Computed values

crystal & case & functional & remark & ¹⁷O isotropic hyperfine coupling constant [MHz] & axial component of the ¹⁷O hyperfine tensor, (A∥ − A_iso)/2 [MHz] \\
\hline
zircon-type hafnium(IV) silicate & H(i)-Ti(Hf) pair, charge 0, spin 1/2, about C1 symmetry, nucleus: O with 1 Si at 1.61 Å, 1 Ti at 2.03 Å and 1 Hf at 2.20 Å, 2.03 Å from the atom with the most spin & r2SCAN on HSE06 geometries & in a test radical the isotropic part was over 25% off the all-electron value & 3.13 & -2.63 \\